Computed values

## orthorhombic Ca7Al3N2 [Cmmm, orthorhombic]
r2SCAN results
product of resistivity and electron mean free path along the least favourable axis: 37.9 ×10⁻¹⁶ Ω m²